Q: What does r2SCAN meta-GGA give for Sc6CuSe2 in P-62m, #189?
A: The cell volume per atom is 19.9 Å^3/atom.